Simulation summary

[r2SCAN+rVV10] K2PtTe2 (Immm): shear modulus = 13 GPa, Young's modulus = 34 GPa